First-principles data

With optB88-vdW//rev-vdW-DF2, we obtain for the reaction CH₂CH(a) → CH₂C(a) + H(a) on δ-Ni₂Si(100), Ni termination, b < a < c axis convention (remark: not checked against measurements) a reaction energy (each species adsorbed separately) of 0.44 eV. With r²SCAN+rVV10//rev-vdW-DF2, we obtain for dissociation of adsorbed HCHO into HCO* and H* on Si-terminated Mo₃Si(110) (remark: not checked against measurements) a reaction energy (each species adsorbed separately) of 0.42 eV. With rev-vdW-DF2, we obtain for the surface reaction CH₃CHCH₂* + O* ⟶ CH₂CHCH₂* + OH* on the Cu(111) slab (remark: not checked against measurements) a reaction energy (each species adsorbed separately) of -0.23 eV. Calculations on the reaction Mo((CH3)3CNH)(NH2)* → Mo((CH3)3CN)(NH2)* + H* on Mo/N-terminated β-Mo2N(001) with r²SCAN+rVV10//rev-vdW-DF2 (remark: this method puts whole depositions too far uphill; the program warned about an electronic state) yield a reaction energy (each species adsorbed separately) of -0.52 eV. With rev-vdW-DF2 on r²SCAN+rVV10 geometries, we obtain for the reaction Si-N + H2O → Si-OH + H-N of one molecule with one Si-N bond in amorphous Si₅₂N₅₆H₁₆ (a model of Si-rich SiN:H at 13 at.% H concentration) (at one 1.75 Å bond picked as typical, with the attacked Si bonded to 1 H and 3 N, and the leaving N to 3 Si at angles of 108° and 125° to the bond) (remark: the same calculation in r2SCAN+rVV10 missed its lab check on reaction energies; the glass is a bond-switching model; the attacked bond doesn't fully break) a reaction energy (from the free gas and the empty glass, negative if favourable) of 0.97 eV. With r²SCAN+rVV10//rev-vdW-DF2, we obtain for cleavage of bromine from surface-bound MoBr₂, with MoBr and Br both staying adsorbed, on tetragonal MoSi₂(112) terminated by silicon (remark: this method puts whole depositions too far uphill) a reaction energy (each species adsorbed separately) of 0.02 eV. With rev-vdW-DF2, we obtain for *CH₂CHC → *CHCHC + *H over Rh(211) (remark: not checked against measurements) a reaction energy (each species adsorbed separately) of -0.27 eV. Calculations on the reaction Si-N + H2S → Si-SH + H-N of one molecule with one Si-N bond in hydrogenated amorphous silicon carbonitride (SiCN:H) with 39% H (modelled as Si36N22C28H54) (mean over 3 typical bonds) with r²SCAN on r²SCAN+rVV10 geometries (remark: the same calculation in r2SCAN+rVV10 missed its lab check on reaction energies; the glass is a bond-switching model; many such bonds gave no path; at some sites the attacked bond doesn't fully break; at some sites it includes a lasting rearrangement of the glass) yield a reaction energy (from the free gas and the empty glass, negative if favourable) of 0.75 eV. Calculations on the reaction OH* + HCOOH → O2CH* + H2O on a-HfO₂ slab with 6.7 surface OH per nm² (1.19 nm² cell) with rev-vdW-DF2//r²SCAN+rVV10 (remark: not checked against measurements; one patch of a glass that a learned potential made) yield a reaction energy (from the separated reactants to the adsorbed products) of -1.37 eV, a reaction energy (from the separated reactants to the separated products) of -0.34 eV and a desorption energy of the gaseous product of 1.02 eV. Calculations on the reaction O-Ta(NMe2)4* + H → O-Ta(NMe2)3* + HNMe2 (ligand's removal by a hydrogen atom; following O-H* + Ta(NMe2)5 → O-Ta(NMe2)4* + HNMe2; the grafted Ta is bonded to one O of the surface) on α-cristobalite SiO₂(101) with single silanols (one OH per surface Si) at 4.9 per nm² (1.63 nm² cell) with HSE06-D3(BJ)//r²SCAN+rVV10 (remark: not checked against measurements) yield a reaction energy (from the separated reactants to the separated products, at the best site found) of -1.12 eV. Calculations on the reaction Ir(MeCp)* → Ir(cyclo[C(CH2)CHCHCHCH])* + H* on Ir(111) with optB88-vdW//rev-vdW-DF2 (remark: this method puts whole depositions too far uphill) yield a reaction energy (each species adsorbed separately) of 0.18 eV. With optB88-vdW//r²SCAN+rVV10, we obtain for the reaction [CHO2]* + MoCl5 → Cl* + [CHO2]MoCl4* at a full inhibitor layer of HCOOH (bound by HCOOH + OH* → CHO2* + H2O; 4.5 per nm²) on amorphous Al2O3 with 7.2 OH per nm² (1.11 nm² cell) (remark: not checked against measurements; in the adsorbed product the ligand only bridges to the surface; one patch of a glass that a learned potential made; the slab has a lower form) a reaction energy (from the separated reactants to the adsorbed products) of -0.62 eV. With r²SCAN+rVV10, we obtain for the reaction B-C + H2 → B-H + H-C of one molecule with one B-C bond in amorphous SiBCN with 8% H (modelled as Si28B24N54C8H10) (lowest found in a search over such bonds) (remark: this method missed its lab check on reaction energies; the glass is a bond-switching model; this glass's gap and easiest reactions may be those of defects; the attacked bond doesn't fully break) a reaction energy (from the free gas and the empty glass, negative if favourable) of -1.26 eV. Calculations on the reaction Al(CH3)2* + RhF6* → Al(CH3)2F* + RhF5* on Al/Rh-terminated RhAl(110) with r²SCAN+rVV10//rev-vdW-DF2 (remark: this method puts whole depositions too far uphill) yield a reaction energy (each species adsorbed separately) of -4.37 eV. Calculations on the elementary step *C₂H₅ → *CH₃CH + *H over Sc/Si-terminated ScSi(010) (lattice parameters ordered c < a < b) with RPBE//rev-vdW-DF2 (remark: not checked against measurements) yield a reaction energy (each species adsorbed separately) of 0.93 eV. With r²SCAN+rVV10, we obtain for the reaction Hf-O + H2O → Hf-OH + H-O of one molecule with one Hf-O bond in amorphous phase of HfAl₂O₅ (mean over 3 typical bonds) (remark: this method missed its lab check on reaction energies; a learned potential made the glass; the search is unsure in glasses with a metal; many such bonds gave no path; at some sites the attacked bond doesn't fully break) a reaction energy (from the free gas and the empty glass, negative if favourable) of 0.01 eV. With optB88-vdW//rev-vdW-DF2, we obtain for the reaction Ti(N(CH3)2)2Cl2* → Ti(N(CH3)2)2Cl* + Cl* on N/Ti-terminated TiN(100) (remark: this method puts whole depositions too far uphill) a reaction energy (each species adsorbed separately) of 0.94 eV. With HSE06-D3(BJ)//r²SCAN+rVV10, we obtain for the reaction C5H7O2* + H2O → Hacac + OH* at a full inhibitor layer of acetylacetone (enol) (bound by Hacac + OH* → C5H7O2* + H2O; 3.1 per nm²) on a-Ta₂O₅ slab with 4.7 surface OH per nm² (1.27 nm² cell) (remark: r2SCAN+rVV10 missed its lab check on layers' densities and losses; one patch of a glass that a learned potential made; the slab has a lower form) a reaction energy (from the separated reactants to the adsorbed products) of -0.39 eV, a reaction energy (from the separated reactants to the separated products) of 1.01 eV, a reaction energy (from the separated reactants to the separated products, with the surface annealed) of 0.87 eV and a desorption energy of the gaseous product of 1.40 eV. With rev-vdW-DF2, we obtain for cyclo[C(CC)CHCHC(CH)CHCH]* → cyclo[C(C)CHCHC(CC)CHCH]* + H* on Ru(0001) (remark: not checked against measurements) a reaction energy (each species adsorbed separately) of -0.20 eV. With rev-vdW-DF2, we obtain for dissociation of adsorbed AlBrI₃ into AlI₃* and Br* on Al-terminated Al₃Ti(110) (remark: this method puts whole depositions too far uphill) a reaction energy (each species adsorbed separately) of -0.94 eV. Calculations on the reaction N-H* + Hf(OtBu)4 → N-Hf(OtBu)3* + tBuOH (Hf(OtBu)4 = tetrakis(tert-butoxo)hafnium) at a full inhibitor layer of butanal (bound by butanal → C4H8O*; 0.9 per nm²) on amorphous Si₃N₄ with surface densities of 4.3 NH₂ and 4.3 NH per nm² (1.16 nm² cell) with HSE06-D3(BJ)//r²SCAN+rVV10 (remark: not checked against measurements; its edge-sharing tetrahedra may be unusually reactive; one patch of a glass that a learned potential made; the separated products may be too high; the slab has a lower form) yield a reaction energy (from the separated reactants to the separated products) of -0.75 eV. Calculations on the surface reaction cyclo[CH₂CH₂CH₂CH₂CH₂CH₂CHCH](ads) → cyclo[CH₂CH₂CH₂CHCH₂CH₂CHCH](ads) + H(ads) on IrSi(011) (Si termination, b < a < c setting) with optB88-vdW//rev-vdW-DF2 (remark: not checked against measurements) yield a reaction energy (each species adsorbed separately) of -0.14 eV. Calculations on the etch step *NbF4 + *F → NbF5(g) (the Nb is an adatom, and takes F from the terrace) on F-covered Nb(110) (0.8 F atoms per nm² on the terrace) (1.23 nm² cell) with r²SCAN+rVV10 (remark: not checked against measurements; its electronic state is in doubt) yield a reaction energy (to the adsorbed product in its lowest form found) of 1.27 eV. Calculations on the reaction Co(iPr-amd)2* → Co(iPr-amd)* + iPr-amd* on Co(0001) (iPr-amd: N,N'-diisopropylacetamidinate) with rev-vdW-DF2 (remark: this method puts whole depositions too far uphill) yield a reaction energy (each species adsorbed separately) of -0.56 eV.